Calculated properties

At the r2SCAN level, a Zn atom (bonded to 4 O; 3.51 Å from the defect) at an O vacancy holding one H (charge -1; as H on metal; the missing O was bonded to 1 Ga and 3 Zn; nearest metals Ga at 1.7 Å, Zn at 1.8 Å, Zn at 2.3 Å, Zn at 2.6 Å and Zn at 3.1 Å) in amorphous Ga-Zn oxide (Ga:Zn = 1:5) (remark: such values missed their lab check; a learned potential made the glass; it may ionize in a larger cell; metals trap two of the electrons, and in HSE06 such forms are almost never as stable as charge +1) shows a nuclear quadrupole coupling constant C_Q of ⁶⁷Zn of -23.8 MHz and a quadrupole asymmetry parameter η of 0.49.
According to r2SCAN+rVV10, an F atom (bonded to W; F-W 1.87 Å) of intact adsorbed WF6 on bare (111)-oriented aluminum surface (adsorbed at an areal density of 0.91/nm²) (remark: partly dissociated, with a bond stretched by over 18%; at best metastable, as a reacted form is lower) has a vertical distance above the highest heavy atom of the adsorbate-free surface of 4.0 angstrom.
At the RPBE level, Ni at the Σ11 (113) symmetric tilt grain boundary about [1-10] in bcc Mo (one solute per 0.99 nm² of boundary area) (remark: only its sign in r2SCAN was checked against measurements) shows an effect of solute on work of separation, per solute atom, Rice-Wang (positive = cohesion-enhancing, negative = embrittling), ground-state solute site on either fracture surface of -0.09 eV.
According to PBEsol + harmonic transition-state theory on rescaled r2SCAN geometries and vibrations, B migration by the interstitial mechanism in Ni2Si (Pnma) (in the slowest direction, along [100]) (remark: not checked against measurements; most of the impurity would be trapped at vacancies, so a measured diffusivity would be lower; reaching this path from the most stable site may cost more) has a log10 of the diffusion coefficient in m²/s at 100 °C of -19.9, a log10 of the diffusion coefficient in m²/s at 400 °C of -13.7, a log10 of the diffusion coefficient in m²/s at 800 °C of -10.8, an apparent activation energy of the diffusion coefficient at 400 °C of 1.03 eV and a log10 D_0 (D_0 in m²/s, T = 400 °C) of -6.0.
According to RPBE ΔSCF on r2SCAN+rVV10 geometries, a surface Ta atom (bonded to 4 N, and to Cl of the adsorbate; 0.1 Å above the adsorbate-free surface's top heavy atom) beside reacted SiCl2 (split into ClSi (on N and Ta) and Cl (on Ta)) on bare cubic TaN(100), distorted (coverage 0.65 per nm²) (remark: its lab check passed, but had no case like this; the thin slab distorts; the surface is metastable, as it has a lower form; includes a rearrangement of the slab; the slab is probably too thin, so it may be 0.4 eV off; other products may be lower) has a ΔBE(Ta 4f7/2) vs. the substrate peak of -0.03 eV.
At the HSE06 ΔSCF level, a Si atom (bonded to 3 Si at 2.34 to 2.40 Å; 3.5 Å from the defect's centre; 7.6 Å into the Si from the interface) at a Si vacancy (charge -1; spin moment 1 μB; 7.7 Å into the Si from the interface) in a stack of SiO2-on-Si(001) system compressed by 1.5% along both in-plane axes (remark: atoms' shifts narrowly missed their lab check; one small model of the interface; the mean of any spin-split line; the frozen core made Si's shifts 12% too large in test molecules; not converged with the cell's size) shows a Si 2p CLS vs. the same atom with the defect absent of -0.74 eV.
According to r2SCAN-D4/SMD//B3LYP-D4, the wet-etch step in which aqueous F⁻ breaks the Sc-N bond of the ScN cluster model ScF2(H2O)-NHSc(OH)2(H2O) (extra explicit waters: 3, etchant: 1 M, path: new group binds to the metal first) (remark: this method missed its lab check; the change with temperature is unreliable; the metal has fewer neighbors than in many solids, so may react far more easily than its film; the metal may hold too few waters; ωB97M-V's barriers on metals are below measured ones; forms with a further bridge, which can be much lower, were left out) has a log₁₀(k_TST/s⁻¹) per bond (80 °C, [etchant] = 1 M) of 6.1.
According to r2SCAN ΔSCF on HSE06 geometries, an O atom (bonded to 3 Al at 1.77 to 1.80 Å; 2.5 Å from the defect's centre; 3.7 Å into the amorphous Al2O3 from the interface) at interstitial O (charge -2; 2.8 Å into the amorphous Al2O3 from the interface) in a stack of amorphous Al2O3 film on amorphous InGa3Zn2O8 (remark: atoms' shifts narrowly missed their lab check; one small model of the interface; includes a wider rearrangement of the stack) has a core-level shift (CLS) of O 1s from its mean binding energy inside the pristine (defect-free) amorphous Al2O3 of -1.49 eV.
At the r2SCAN+rVV10 level, sulfur substituting for tellurium (S_Te) in BiSbTe3 (P2/m) (ordered alloy, site 2n, 1 × Sb + 2 × Bi at ⟨d⟩ = 3.04 Å) shows a QTAIM charge of the S atom with the defect in the 0 charge state of -0.83 e.
At the B3LYP-D4/C-PCM level, the second intermediate in the aqueous cleavage of the Si-N bond of Si(SiH3)2(NH2)-NHSiH3 (a cluster model of silicon-rich nitride) by HF (3 further explicit waters, etchant at 1 mol/L, associative path; at this point: adduct) shows a silicon–nitrogen separation along the bond to the leaving group of 2.134 angstrom, a new Si–F bond length of 1.766 angstrom and an angle subtended at the central atom by the added group and the leaving group of 176 °.
At the harmonic transition-state theory on RPBE//rev-vdW-DF2 level, the reaction Si2Cl6* → 2 SiCl3* on Si-terminated TaSi2(10-12) precovered with 11.8 Si per nm² (1.53 nm² cell) (remark: may be too fast, as any rise to the separated fragments isn't counted) shows a log10 of the reactive sticking probability at 300 °C of -29.6.
At the PBEsol on r2SCAN geometries level, an extra Sb atom in amorphous sp²-bonded BN (charge +3, Fermi level at mid-gap, mean over cells' lowest sites) (remark: not checked against measurements; the glass is a bond-switching model; the glass settled further in some cells) shows an incorporation energy with respect to bulk Sb of 3.68 eV and a solution energy relative to a free Sb atom of 0.58 eV.
At the rev-vdW-DF2 level, an ordered monolayer of the thiol C12H23F3S (R-SH → RS* + ½ H2, R = 12,12,12-trifluorododecyl) on bare (110) surface of NiAl (4.33 × 10¹⁴ molecules/cm², 1 per cell) (remark: this kind of calculation missed its lab check; such changes were mostly too negative) shows a work-function modification Δϕ due to the coating of -0.22 eV.
At the rev-vdW-DF2 level, the band of the rock of NH2 bonded to N (mixed with the bend of NH bonded to Mo and N; one mode per cell) at the reacting site after the step O-MoCl4* + N2H4 → O-MoCl3(NHNH2)* + HCl (earlier: MoCl5 binds at O-H and loses Cl as HCl) on α-cristobalite SiO2(101) slab bearing 4.9 single silanols (≡Si-OH) per square nanometer of surface (1.6 nm² supercell) (remark: such values missed their lab check in r2SCAN+rVV10; the product may have lower forms) shows a harmonic wavenumber of 1187 cm⁻¹.
According to PW6B95-D3(BJ)//ωB97X-D3(BJ), the gas-phase protolysis MoOCl2F2 + HF → MoOClF3 + HCl (remark: the same calculation in ωB97M-V missed its lab check on transition metals' reaction enthalpies) has a heat of reaction ΔH at 298 K of -12.0 kJ/mol.
At the transition-state theory with Eckart tunneling on ωB97M-V//ωB97X-D3(BJ) level, Ti(CH3O)2I2 + CH3OH → Ti(CH3O)3I + HI (gas-phase protonolysis) (remark: this method missed its lab check on rates) shows a log₁₀ of the rate coefficient in cm³ molecule⁻¹ s⁻¹ at 100 °C in the high-pressure limit of -14.4, a log₁₀ of the rate coefficient in cm³ molecule⁻¹ s⁻¹ at 200 °C in the high-pressure limit of -14.5, a log₁₀ of the rate coefficient in cm³ molecule⁻¹ s⁻¹ at 300 °C in the high-pressure limit of -14.5 and a log₁₀ of the rate coefficient in cm³ molecule⁻¹ s⁻¹ at 400 °C in the high-pressure limit of -14.5.